DFT results

N-decorated O vacancy near the interface of amorphous HfO2 on amorphous In2O3 (2.4 Å into the amorphous In2O3 from interface 1) was studied in r²SCAN (remark: one site in one model; a metastable level in HSE06; the glass itself may hold the carrier; includes a wider rearrangement of the stack; the same calculation in HSE06 missed its lab check), where its transition level above valence band of amorphous In2O3 (+3/+2) equals 0.67 eV.